Computed values

crystal, case, method, remark, result
Al(CH3CH(CH2)CH3)(Me-amd) adsorbed on Al-terminated θ-CuAl2(001), "Me-amd: N,N'-dimethylacetamidinate", rev-vdW-DF2, -, shortest bond from adsorbate Al to surface Cu 2.59 Å; shortest bond from adsorbate Al to surface Al 2.81 Å; shortest bond from adsorbate N to surface Al 1.92 Å; shortest bond from adsorbate C to surface Al 2.14 Å; Al-C bond length within the adsorbate 1.99 Å; longest C-C bond length within the adsorbate 1.54 Å
AlH2(acac) adsorbed on Cu(111), acac: acetylacetonate, rev-vdW-DF2, "some starts fell apart, so it may be short-lived", shortest bond from adsorbate Al to surface Cu 2.40 Å; shortest bond from adsorbate H to surface Cu 1.71 Å; longest C-C bond length within the adsorbate 1.49 Å; Al-O bond length within the adsorbate 1.82 Å; C-O bond length within the adsorbate 1.30 Å; longest Al-H bond length within the adsorbate 2.00 Å